DFT results

RPBE on rescaled r2SCAN geometries predicts that cleavage through a sheet of V on Ir sites in the (111) plane of Ir (space group Fm-3m) (3.91 V per nm² or 1 per 4 primitive cells of the plane, neutral cell, cut between atomic planes 2.22 Å apart) (remark: the same calculation in r2SCAN missed its lab check; may be of another magnetic state) has a relaxed ΔW_sep per V atom (bulk-to-surface E_seg, negative if embrittling) of 0.55 eV and a relative shift of the relaxed separation work from the pure-crystal value of 8.2 %.